Simulation summary

| Formula | Functional | Magnetic moment [Bohr magnetons per atom] |
|---|---|---|
| γ-MnSe | r²SCAN+rVV10 | 0.00 |